Relaxed structures from a DFT study of these cases:
- W on Ga's site with added H near the interface of amorphous Al2O3 on β-Ga2O3(-201)
- W on Ga's site near the interface of amorphous Al2O3 on β-Ga2O3(-201)

They can include metastable forms and reference structures, such as a clean host or a free molecule. Learned potentials proposed many of the starting structures, and made any amorphous part.

A periodic cell (Al48Ga59HO162W, charge +4), relaxed in HSE06:
271
Lattice="10.5862 0 0 0.3246 10.5813 0 0 0 25.3893" pbc="T T T"
Ga 5.997 8.668 0.095
Ga 3.699 6.656 0.164
Ga 9.91 2.276 0.307
Ga 1.699 4.264 0.337
Ga 7.872 0.131 0.393
O 3.376 4.858 0.83
O 5.458 6.934 0.796
O 1.012 2.719 1.095
O 6.234 3.987 1.143
O 0.401 5.52 1.078
O 7.61 9.087 1.058
O 4.796 9.893 1.117
O 9.628 0.479 1.181
O 3.922 1.88 1.205
O 8.395 6.122 1.155
O 6.696 1.382 1.304
O 2.645 7.661 1.294
O 10.499 8.499 1.313
O 1.878 10.429 1.31
O 8.868 3.357 1.457
Ga 4.385 3.736 1.996
Ga 6.472 5.872 1.984
Ga 2.111 1.581 2.145
Ga 3.247 9.248 2.104
Ga 1.04 7.19 2.178
Ga 8.706 8.024 2.154
Ga 5.141 0.73 2.323
Ga 7.312 2.861 2.438
Ga 9.379 4.943 2.437
Ga 10.867 10.118 2.596
O 4.955 5.269 3.137
O 3.365 0.357 3.242
O 2.834 3.154 3.158
O 9.902 6.704 3.242
O 7.15 7.333 3.17
O 5.537 2.49 3.311
O 7.664 4.618 3.339
O 2.071 6.064 3.439
O 1.503 8.841 3.393
O 0.681 1.075 3.518
O 4.287 8.191 3.487
O 9.296 9.437 3.473
O 10.5 3.947 3.618
O 6.451 10.255 3.581
O 8.331 1.779 3.687
Ga 1.661 4.352 3.782
Ga 3.806 6.477 3.912
Ga 6.018 8.506 3.994
Ga 7.823 0.079 4.145
Ga 10.038 2.249 4.134
Ga 3.348 0.334 5.033
Ga 5.496 2.528 5.114
Ga 7.524 4.782 5.148
Ga 9.74 6.888 5.076
Ga 1.354 8.961 5.197
O 9.23 5.215 5.703
O 0.836 7.282 5.722
O 4.896 0.943 5.774
O 7.074 3.104 5.798
O 1.628 4.383 5.821
O 3.028 9.421 5.798
O 3.65 6.517 5.904
O 8.597 8.031 5.948
O 5.849 8.689 5.921
O 7.695 0.257 6.018
O 2.277 1.718 5.965
O 4.237 3.673 6.041
O 6.399 5.947 5.973
O 10.768 10.142 6.006
O 9.998 2.404 6.052
W 2.639 3.231 6.845
Ga 8.053 1.997 7.04
Ga 10.113 4.184 6.991
Ga 4.906 5.471 7.032
Ga 1.894 6.348 6.951
Ga 7.071 7.476 6.974
Ga 4.117 8.355 6.954
Ga 9.197 9.527 6.994
Ga 6.279 10.428 6.982
Ga 0.329 1.024 7.085
O 0.355 5.635 7.914
O 9.269 0.788 8.049
O 6.497 1.428 8.007
O 1.056 2.969 8.004
O 8.7 3.54 8.048
O 3.067 4.957 7.975
O 5.269 7.133 8.013
O 2.542 7.79 7.989
O 7.459 9.21 8.008
O 4.708 9.905 7.978
O 1.551 0.085 8.182
O 5.874 4.295 8.215
O 8.114 6.38 8.198
O 10.292 8.489 8.198
O 3.645 2.259 8.314
Ga 3.246 0.431 8.838
Ga 9.79 6.83 8.817
Ga 1.369 8.969 8.801
Ga 5.462 2.627 8.875
Ga 7.554 4.766 8.852
H 2.964 2.97 9.534
Ga 9.153 0.925 9.939
Ga 0.669 3.084 9.911
Ga 2.961 5.29 9.873
Ga 5.171 7.291 9.908
Ga 7.335 9.38 9.896
O 0.309 1.368 10.328
O 2.508 3.468 10.269
O 4.666 5.591 10.385
O 6.876 7.683 10.399
O 9.041 9.802 10.387
O 5.84 0.016 10.618
O 3.123 0.676 10.647
O 7.991 2.152 10.625
O 10.162 4.31 10.599
O 1.777 6.394 10.633
O 3.983 8.48 10.611
O 1.26 9.132 10.631
O 5.244 2.763 10.692
O 7.432 4.899 10.688
O 9.663 7.011 10.657
Ga 1.341 0.304 11.654
Ga 6.484 1.532 11.711
Ga 8.618 3.694 11.717
Ga 0.213 5.831 11.745
Ga 7.862 6.662 11.747
Ga 2.432 7.921 11.705
Ga 10.064 8.764 11.691
Ga 4.645 9.982 11.684
Ga 5.681 4.556 11.753
Ga 3.592 2.368 11.861
O 1.935 1.883 12.569
O 4.075 4.011 12.625
O 10.681 10.338 12.58
O 6.281 6.103 12.679
O 8.512 8.2 12.651
O 2.867 9.645 12.676
O 7.541 0.434 12.818
O 4.742 1.155 12.783
O 9.721 2.581 12.774
O 6.899 3.309 12.752
O 1.314 4.673 12.754
O 9.096 5.433 12.767
O 0.676 7.564 12.786
O 5.702 8.898 12.818
O 3.46 6.857 12.915
Ga 9.214 0.925 13.389
Ga 0.788 3.047 13.422
Ga 2.927 5.193 13.485
Ga 5.139 7.292 13.513
Ga 7.366 9.361 13.464
Al 2.781 9.739 14.472
Al 4.688 1.174 14.634
Al 6.884 3.39 14.585
Al 9.123 5.515 14.626
Al 0.551 7.658 14.649
O 4.449 10.113 14.928
O 6.317 1.757 14.988
O 8.558 3.881 15.036
O 1.288 0.279 15.111
O 0.19 5.972 15.076
O 9.085 0.992 15.196
O 0.732 2.935 15.219
O 5.655 4.546 15.204
O 2.158 8.243 15.17
O 2.859 5.041 15.263
O 7.991 6.694 15.301
O 5.32 7.375 15.332
O 7.257 9.501 15.276
O 3.521 2.31 15.354
O 9.965 8.775 15.401
Al 6.428 6.082 15.947
Al 1.838 1.722 16.023
Al 4.056 3.899 16.119
Al 7.299 0.701 16.153
Al 9.633 2.752 16.23
Al 5.548 9.053 16.199
Al 10.484 10.368 16.195
Al 1.357 5.159 16.47
Al 8.444 8.309 16.453
O 5.601 0.163 17.015
O 7.96 2.303 17.02
Al 2.331 8.321 17.003
O 0.109 1.394 17.113
O 10.475 4.185 17.18
O 1.471 6.794 17.323
O 6.738 8.09 17.346
O 3.942 9.059 17.267
O 8.704 10.229 17.255
O 2.662 4.191 17.429
O 6.942 5.244 17.389
O 1.032 9.487 17.434
O 2.596 1.043 17.541
O 5.098 3.52 17.658
O 9.296 7.192 17.696
Al 4.078 0.15 17.926
Al 6.975 3.404 18.093
Al 1.072 0.444 18.287
Al 8.216 5.929 18.367
Al 3.824 4.117 18.729
Al 0.31 7.398 18.687
Al 7.786 0.508 18.864
Al 10.21 4.088 18.917
O 8.461 4.239 18.98
O 6.631 1.893 19.145
Al 6.626 8.246 19.129
O 10.687 5.733 19.544
O 2.113 7.899 19.585
O 4.373 0.434 19.665
O 4.181 5.561 19.662
O 7.484 6.784 19.721
O 4.927 8.327 19.721
O 7.544 9.605 19.727
O 0.46 2.848 19.837
O 1.165 0.158 19.947
O 9.14 0.659 19.917
O 10.312 8.567 19.915
O 3.496 2.926 19.987
Al 3.607 7.169 20.117
Al 5.22 2.052 20.264
Al 1.941 3.046 20.786
Al 1.244 9.09 20.819
Al 4.415 9.7 20.787
Al 10.537 1.254 20.896
O 5.822 3.71 20.944
Al 9.074 9.57 20.863
Al 5.041 5.292 21.32
Al 0.335 5.804 21.287
Al 7.997 6.467 21.389
O 1.671 4.637 21.637
O 2.913 9.401 21.748
O 9.261 5.219 21.844
O 4.088 6.844 21.805
O 1.572 1.805 21.925
O 8.666 8 21.907
O 10.613 10.216 21.927
O 5.434 1.466 21.965
O 0.931 7.295 21.987
O 6.417 6.228 22.072
O 5.515 9.313 22.108
O 9.508 2.187 22.247
O 8.157 10.485 22.356
Al 6.166 0.05 22.738
Al 5.631 3.136 22.718
O 4.312 4.4 22.753
Al 5.491 7.622 22.805
Al 8.918 3.723 22.883
Al 2.666 4.749 23.113
Al 9.282 0.624 23.189
O 7.218 3.699 23.464
Al 3.121 9.381 23.525
Al 1.749 1.7 23.633
Al 8.634 8.313 23.634
Al 0.986 7.357 23.71
O 6.931 7.966 23.983
O 3.061 0.51 24.078
O 2.083 3.387 24.108
O 2.176 6.081 24.225
O 9.874 7.053 24.236
O 4.27 8.115 24.195
O 1.55 8.928 24.267
O 0.259 1.028 24.364
O 5.294 2.431 24.386
O 9.76 4.125 24.434
O 9.427 9.731 24.422
O 6.203 10.499 24.506
O 8.272 1.683 24.702
Al 4.499 0.991 25.063
Al 6.849 2.889 25.079
Al 9.59 5.668 25.27
Al 0.484 9.947 25.379

A periodic cell (Al48Ga59HO162W, charge +4), relaxed in HSE06:
271
Lattice="10.5862 0 0 0.3246 10.5813 0 0 0 25.3893" pbc="T T T"
Ga 5.997 8.677 0.097
Ga 3.7 6.664 0.164
Ga 9.91 2.287 0.298
Ga 1.703 4.269 0.348
Ga 7.875 0.14 0.395
O 3.38 4.865 0.834
O 5.459 6.944 0.803
O 1.011 2.722 1.091
O 6.239 3.995 1.135
O 0.401 5.529 1.074
O 7.614 9.096 1.06
O 4.795 9.888 1.139
O 9.629 0.487 1.18
O 3.916 1.883 1.207
O 8.399 6.131 1.154
O 6.691 1.388 1.294
O 2.654 7.657 1.318
O 10.508 8.506 1.322
O 1.878 10.436 1.312
O 8.88 3.362 1.461
Ga 4.381 3.741 2.003
Ga 6.485 5.875 1.976
Ga 2.107 1.595 2.148
Ga 3.242 9.257 2.114
Ga 1.042 7.18 2.181
Ga 8.712 8.031 2.152
Ga 5.142 0.733 2.322
Ga 7.311 2.87 2.424
Ga 9.396 4.95 2.433
Ga 10.87 10.127 2.589
O 4.965 5.276 3.134
O 2.83 3.163 3.17
O 9.908 6.718 3.24
O 7.152 7.344 3.168
O 3.355 0.364 3.253
O 5.532 2.498 3.294
O 7.672 4.628 3.327
O 1.518 8.86 3.403
O 0.674 1.084 3.518
O 2.071 6.058 3.459
O 4.267 8.211 3.539
O 9.311 9.444 3.485
O 10.514 3.962 3.614
O 6.458 10.26 3.577
O 8.319 1.782 3.668
Ga 1.675 4.347 3.873
Ga 3.809 6.477 3.893
Ga 6.018 8.514 3.987
Ga 7.828 0.085 4.145
Ga 10.023 2.269 4.099
Ga 3.303 0.42 5.038
Ga 5.492 2.538 5.096
Ga 7.54 4.797 5.135
Ga 9.744 6.911 5.075
Ga 1.327 8.985 5.191
O 9.236 5.242 5.698
O 0.844 7.304 5.723
O 4.894 0.948 5.755
O 7.06 3.127 5.779
O 1.629 4.399 5.872
O 3.669 6.514 5.916
O 5.851 8.694 5.918
O 2.969 9.525 5.915
O 7.704 0.275 6.015
O 2.22 1.743 5.993
O 9.928 2.449 6.009
O 4.227 3.682 5.999
O 6.425 5.979 5.952
O 8.627 8.071 5.959
O 10.812 10.197 6.056
W 2.707 3.238 6.938
Ga 1.887 6.305 6.927
Ga 4.161 8.315 6.94
Ga 8.043 2.027 7.026
Ga 10.127 4.196 6.979
Ga 4.95 5.483 7.01
Ga 7.103 7.499 6.975
Ga 9.228 9.566 7.025
Ga 6.295 10.446 6.968
Ga 0.305 1.17 7.069
H 2.398 10.145 7.2
O 0.356 5.634 7.914
O 9.288 0.802 8.046
O 6.498 1.448 7.994
O 1.012 2.863 7.99
O 8.689 3.562 8.021
O 3.032 4.884 8.008
O 5.288 7.124 8.016
O 2.562 7.761 7.957
O 7.477 9.226 8.006
O 4.736 9.884 7.965
O 2.02 10.539 8.063
O 3.712 2.188 8.215
O 5.877 4.31 8.189
O 8.118 6.391 8.192
O 10.321 8.482 8.21
Ga 7.559 4.776 8.848
Ga 9.79 6.82 8.818
Ga 3.392 0.432 8.918
Ga 5.464 2.654 8.873
Ga 1.397 8.834 8.878
Ga 9.172 0.918 9.948
Ga 5.154 7.277 9.922
Ga 7.326 9.377 9.902
Ga 0.784 3.039 9.963
Ga 2.961 5.155 9.979
O 0.356 1.295 10.28
O 2.511 3.439 10.372
O 4.677 5.574 10.391
O 6.869 7.677 10.396
O 9.041 9.79 10.382
O 5.812 0.016 10.59
O 8.001 2.135 10.622
O 10.192 4.259 10.593
O 1.795 6.389 10.624
O 3.973 8.484 10.61
O 3.106 0.651 10.665
O 5.272 2.774 10.677
O 7.447 4.896 10.679
O 9.67 6.996 10.654
O 1.263 9.12 10.653
Ga 1.328 0.296 11.691
Ga 6.463 1.539 11.704
Ga 3.521 2.431 11.742
Ga 8.638 3.68 11.695
Ga 0.229 5.796 11.722
Ga 7.867 6.648 11.742
Ga 2.436 7.897 11.729
Ga 10.055 8.747 11.704
Ga 4.635 9.994 11.717
Ga 5.688 4.548 11.764
O 1.931 1.857 12.597
O 4.091 4.003 12.641
O 8.503 8.19 12.649
O 10.66 10.326 12.585
O 4.71 1.181 12.735
O 6.91 3.305 12.746
O 6.292 6.098 12.681
O 2.86 9.632 12.69
O 7.523 0.428 12.804
O 9.726 2.564 12.765
O 1.306 4.681 12.797
O 9.104 5.424 12.757
O 0.677 7.56 12.788
O 5.698 8.894 12.818
O 3.469 6.842 12.924
Ga 9.193 0.923 13.387
Ga 0.789 3.037 13.426
Ga 2.938 5.175 13.498
Ga 5.147 7.283 13.515
Ga 7.362 9.357 13.464
Al 2.783 9.741 14.486
Al 4.664 1.205 14.576
Al 6.883 3.388 14.58
Al 9.127 5.511 14.617
Al 0.552 7.655 14.649
O 4.452 10.137 14.921
O 6.299 1.754 14.975
O 8.558 3.878 15.032
O 1.283 0.276 15.119
O 0.186 5.974 15.087
O 9.073 0.99 15.193
O 0.724 2.934 15.224
O 5.657 4.545 15.205
O 2.159 8.242 15.175
O 2.864 5.051 15.279
O 7.993 6.69 15.297
O 5.323 7.379 15.331
O 7.256 9.499 15.275
O 3.511 2.319 15.352
O 9.964 8.773 15.399
Al 6.429 6.082 15.945
Al 1.835 1.726 16.022
Al 7.285 0.701 16.149
Al 4.053 3.9 16.123
Al 9.627 2.753 16.229
Al 5.551 9.06 16.195
Al 10.476 10.368 16.196
Al 8.443 8.306 16.448
Al 1.352 5.16 16.473
O 5.613 0.153 17.034
O 7.948 2.305 17.015
Al 2.329 8.321 17.005
O 0.099 1.392 17.117
O 10.468 4.187 17.182
O 1.472 6.795 17.33
O 6.738 8.086 17.343
O 3.94 9.065 17.258
O 8.701 10.23 17.252
O 2.652 4.187 17.437
O 6.938 5.245 17.389
O 1.028 9.483 17.438
O 2.593 1.045 17.541
O 5.092 3.524 17.663
O 9.293 7.194 17.697
Al 4.078 0.154 17.921
Al 6.97 3.407 18.091
Al 1.069 0.443 18.283
Al 8.213 5.931 18.366
Al 3.816 4.121 18.732
Al 0.306 7.403 18.684
Al 7.778 0.509 18.858
Al 10.205 4.092 18.917
O 8.457 4.242 18.983
O 6.627 1.898 19.147
Al 6.623 8.249 19.123
O 10.683 5.738 19.545
O 2.112 7.908 19.588
O 4.367 0.439 19.664
O 4.175 5.565 19.664
O 7.478 6.786 19.721
O 4.925 8.332 19.72
O 7.538 9.607 19.727
O 0.453 2.853 19.842
O 1.157 0.165 19.946
O 9.129 0.662 19.918
O 10.309 8.571 19.916
O 3.491 2.932 19.993
Al 3.604 7.174 20.117
Al 5.216 2.056 20.262
Al 1.935 3.052 20.788
Al 1.241 9.097 20.817
Al 4.41 9.705 20.784
Al 10.53 1.259 20.892
O 5.817 3.716 20.944
Al 9.069 9.573 20.858
Al 5.037 5.299 21.32
Al 0.332 5.81 21.286
Al 7.993 6.471 21.386
O 1.666 4.643 21.641
O 2.909 9.409 21.749
O 9.257 5.225 21.845
O 4.086 6.853 21.806
O 1.567 1.811 21.926
O 8.663 8.004 21.905
O 10.608 10.221 21.927
O 5.431 1.471 21.965
O 0.929 7.3 21.988
O 6.414 6.233 22.074
O 5.507 9.319 22.11
O 9.501 2.191 22.246
O 8.151 10.482 22.366
Al 6.159 0.055 22.74
Al 5.627 3.143 22.713
O 4.309 4.409 22.754
Al 5.488 7.628 22.805
Al 8.913 3.729 22.878
Al 2.663 4.757 23.115
Al 9.279 0.628 23.186
O 7.214 3.703 23.46
Al 3.121 9.388 23.524
Al 1.746 1.71 23.633
Al 8.631 8.325 23.628
Al 0.986 7.364 23.71
O 6.929 7.976 23.984
O 3.055 0.518 24.08
O 2.08 3.396 24.113
O 2.178 6.091 24.229
O 9.873 7.063 24.235
O 4.268 8.121 24.2
O 1.552 8.934 24.271
O 0.257 1.035 24.363
O 5.287 2.442 24.383
O 9.754 4.129 24.433
O 9.428 9.737 24.425
O 6.186 10.505 24.509
O 8.268 1.69 24.701
Al 4.492 1.008 25.059
Al 6.844 2.894 25.071
Al 9.589 5.676 25.264
Al 0.485 9.956 25.376

A periodic cell (Al48Ga59HO162W, charge +3, net moment 1 μB), relaxed in HSE06:
271
Lattice="10.5862 0 0 0.3246 10.5813 0 0 0 25.3893" pbc="T T T"
Ga 5.988 8.684 0.098
Ga 3.689 6.667 0.175
Ga 9.896 2.283 0.311
Ga 7.859 0.145 0.401
Ga 1.694 4.264 0.37
O 3.372 4.867 0.833
O 5.45 6.952 0.795
O 0.999 2.714 1.091
O 6.225 4.008 1.142
O 0.397 5.532 1.071
O 7.605 9.097 1.052
O 4.78 9.924 1.121
O 9.615 0.485 1.178
O 3.898 1.897 1.219
O 8.394 6.137 1.158
O 6.67 1.412 1.278
O 2.639 7.672 1.307
O 10.499 8.505 1.32
O 1.864 10.436 1.315
O 8.861 3.373 1.454
Ga 4.365 3.752 2.026
Ga 6.469 5.886 1.985
Ga 3.235 9.269 2.121
Ga 2.094 1.599 2.168
Ga 1.038 7.184 2.194
Ga 8.702 8.035 2.16
Ga 5.114 0.764 2.352
Ga 7.29 2.889 2.437
Ga 9.386 4.957 2.444
Ga 10.858 10.125 2.598
O 4.952 5.295 3.127
O 2.812 3.172 3.179
O 7.136 7.356 3.156
O 3.334 0.373 3.269
O 5.518 2.514 3.305
O 7.67 4.636 3.341
O 9.901 6.721 3.25
O 2.07 6.054 3.448
O 1.504 8.851 3.403
O 0.652 1.088 3.506
O 4.267 8.218 3.498
O 9.289 9.45 3.47
O 8.311 1.779 3.634
O 10.517 3.965 3.601
O 6.449 10.268 3.556
Ga 1.672 4.354 3.925
Ga 3.8 6.494 3.91
Ga 6.005 8.529 3.985
Ga 7.812 0.094 4.139
Ga 10.005 2.28 4.088
Ga 3.233 0.479 5.07
Ga 5.431 2.6 5.125
Ga 9.751 6.891 5.096
Ga 7.55 4.782 5.162
Ga 1.344 8.952 5.201
O 4.863 0.974 5.748
O 9.253 5.221 5.715
O 0.854 7.275 5.732
O 7.062 3.107 5.764
O 1.616 4.397 5.891
O 3.672 6.576 5.88
O 5.861 8.701 5.901
O 2.978 9.51 5.903
O 7.696 0.264 6
O 2.094 1.664 6.03
O 9.877 2.439 5.979
O 4.275 3.779 6.015
O 6.43 5.969 5.96
O 8.63 8.054 5.964
O 10.804 10.159 6.032
Ga 1.917 6.288 6.943
Ga 4.165 8.301 6.915
Ga 6.286 10.454 6.94
Ga 0.35 1.166 6.975
Ga 8.06 2.021 7.003
W 2.691 3.232 6.988
Ga 10.161 4.168 6.996
Ga 4.925 5.428 6.989
Ga 7.095 7.486 6.977
Ga 9.232 9.562 7.02
H 2.406 10.118 7.223
O 0.377 5.622 7.941
O 9.313 0.785 8.013
O 6.515 1.435 7.988
O 0.937 2.837 7.988
O 8.702 3.549 8.026
O 3.134 4.985 7.99
O 5.303 7.119 7.998
O 2.572 7.758 7.965
O 7.479 9.224 7.996
O 4.751 9.874 7.958
O 2.033 10.499 8.088
O 3.717 2.18 8.227
O 5.907 4.304 8.219
O 8.127 6.389 8.203
O 10.322 8.476 8.217
Ga 7.579 4.767 8.847
Ga 9.802 6.811 8.813
Ga 3.397 0.416 8.907
Ga 5.483 2.646 8.859
Ga 1.402 8.825 8.877
Ga 9.186 0.915 9.903
Ga 0.783 3.037 9.926
Ga 2.978 5.17 9.926
Ga 5.166 7.275 9.891
Ga 7.337 9.374 9.882
O 0.356 1.299 10.3
O 2.509 3.456 10.351
O 4.683 5.587 10.412
O 6.873 7.681 10.402
O 9.046 9.797 10.384
O 5.826 0.009 10.592
O 8.018 2.125 10.619
O 10.202 4.252 10.604
O 1.81 6.383 10.63
O 3.988 8.479 10.61
O 3.116 0.649 10.659
O 5.28 2.767 10.67
O 7.464 4.896 10.687
O 9.68 6.992 10.656
O 1.267 9.112 10.659
Ga 1.334 0.295 11.683
Ga 6.474 1.534 11.689
Ga 3.527 2.434 11.713
Ga 8.651 3.672 11.686
Ga 0.244 5.788 11.713
Ga 7.879 6.643 11.734
Ga 2.45 7.89 11.719
Ga 10.066 8.745 11.694
Ga 4.645 9.991 11.706
Ga 5.696 4.549 11.751
O 1.947 1.855 12.595
O 4.104 3.993 12.641
O 10.674 10.316 12.598
O 4.717 1.178 12.728
O 6.918 3.3 12.742
O 6.309 6.09 12.692
O 8.514 8.188 12.65
O 2.869 9.63 12.687
O 7.526 0.431 12.812
O 9.728 2.566 12.78
O 1.312 4.681 12.808
O 9.117 5.423 12.763
O 0.686 7.555 12.79
O 5.702 8.897 12.825
O 3.475 6.844 12.935
Ga 9.201 0.918 13.379
Ga 0.801 3.031 13.417
Ga 2.952 5.169 13.488
Ga 5.158 7.279 13.505
Ga 7.37 9.354 13.455
Al 2.79 9.739 14.477
Al 4.667 1.207 14.56
Al 6.887 3.386 14.567
Al 9.134 5.507 14.611
Al 0.558 7.653 14.637
O 4.457 10.142 14.926
O 6.301 1.756 14.98
O 8.558 3.877 15.04
O 1.29 0.271 15.123
O 0.191 5.975 15.095
O 9.078 0.988 15.191
O 0.73 2.929 15.221
O 5.663 4.541 15.206
O 2.162 8.242 15.173
O 2.871 5.048 15.274
O 8.003 6.687 15.303
O 5.332 7.377 15.328
O 7.263 9.497 15.271
O 3.518 2.317 15.353
O 9.973 8.77 15.401
Al 6.436 6.078 15.939
Al 1.843 1.723 16.019
Al 7.293 0.696 16.141
Al 4.058 3.899 16.119
Al 9.633 2.749 16.225
Al 5.558 9.059 16.19
Al 10.484 10.366 16.192
Al 8.45 8.304 16.446
Al 1.358 5.162 16.467
O 5.624 0.147 17.041
O 7.956 2.295 17.025
Al 2.333 8.321 16.996
O 0.105 1.389 17.117
O 10.475 4.184 17.183
O 8.709 10.226 17.249
O 1.481 6.794 17.335
O 6.744 8.086 17.343
O 3.945 9.062 17.257
O 2.656 4.187 17.435
O 6.938 5.246 17.391
O 1.033 9.481 17.441
O 2.598 1.043 17.542
O 5.094 3.524 17.665
O 9.299 7.194 17.701
Al 4.084 0.151 17.919
Al 6.973 3.407 18.089
Al 1.073 0.442 18.284
Al 8.212 5.935 18.366
Al 3.816 4.12 18.732
Al 0.313 7.406 18.689
Al 7.78 0.515 18.849
Al 10.208 4.095 18.916
O 8.459 4.246 18.98
Al 6.624 8.254 19.121
O 6.626 1.903 19.151
O 10.686 5.739 19.55
O 2.11 7.908 19.597
O 4.367 0.44 19.663
O 4.173 5.564 19.667
O 7.478 6.79 19.721
O 4.923 8.334 19.717
O 7.54 9.613 19.722
O 0.454 2.859 19.847
O 1.157 0.169 19.949
O 9.13 0.668 19.913
O 10.307 8.575 19.917
O 3.488 2.933 19.994
Al 3.604 7.175 20.119
Al 5.215 2.059 20.266
Al 1.934 3.055 20.796
Al 1.238 9.101 20.823
Al 4.41 9.707 20.786
Al 10.526 1.264 20.896
Al 9.066 9.582 20.861
O 5.812 3.715 20.954
Al 5.033 5.297 21.328
Al 0.326 5.81 21.293
Al 7.989 6.477 21.39
O 1.663 4.646 21.648
O 9.248 5.226 21.845
O 4.086 6.855 21.806
O 2.909 9.414 21.752
O 1.565 1.815 21.935
O 8.657 8.01 21.909
O 10.604 10.226 21.925
O 5.421 1.47 21.967
O 0.92 7.302 21.992
O 6.41 6.234 22.075
O 5.515 9.318 22.102
O 9.496 2.196 22.246
O 8.148 10.497 22.355
Al 6.157 0.058 22.741
Al 5.615 3.137 22.729
O 4.299 4.408 22.759
Al 5.485 7.633 22.809
Al 8.899 3.729 22.888
Al 2.655 4.758 23.129
Al 9.272 0.633 23.194
O 7.2 3.697 23.473
Al 3.112 9.395 23.531
Al 1.74 1.713 23.645
Al 8.627 8.319 23.638
Al 0.98 7.366 23.715
O 6.924 7.973 23.984
O 3.05 0.52 24.087
O 2.068 3.401 24.123
O 2.18 6.103 24.225
O 9.867 7.058 24.236
O 4.265 8.133 24.195
O 1.541 8.939 24.268
O 0.248 1.035 24.363
O 5.273 2.429 24.391
O 9.745 4.135 24.43
O 9.421 9.735 24.42
O 6.189 10.501 24.505
O 8.263 1.686 24.696
Al 4.486 0.988 25.09
Al 6.826 2.882 25.095
Al 9.582 5.674 25.273
Al 0.474 9.954 25.385
